Computed values

formula & space group & system & functional & result \\
\hline
RhMnAs & P-62m & (10-11) facet & r²SCAN & surface energy per unit area 1.2 J/m² \\
L12 GaFe3 & - & - & r²SCAN & calculated VBM–CBM gap 0.0 eV \\
Zn35MoO36 & P3m1 & - & r2SCANh & average volume per atom 12 Å^3/atom \\
Bi2Ca & Cmcm & (041) facet & r2SCAN+rVV10 & surface energy per unit area 0.6 J/m² \\